{"formula": "the reaction Rh(MeCp)(chd)* → Rh(cyclo[C(CH2)CHCHCHCH])(chd)* + H* on Rh(111) precovered with 5.7 NH per nm²", "case": "1.57 nm² cell, chd: 1,3-cyclohexadiene", "xc": "harmonic transition-state theory on rev-vdW-DF2", "remark": "this method missed its lab check on clean surfaces' barriers; the barrier may be far too high, as the path may not begin at the reactant's lowest pose; may be too fast, as any rise to the separated fragments isn't counted", "decadic logarithm of the forward rate coefficient in s⁻¹ at 200 °C": 2.9, "decadic logarithm of the forward rate coefficient in s⁻¹ at 300 °C": 4.6, "decadic logarithm of the forward rate coefficient in s⁻¹ at 400 °C": 5.8}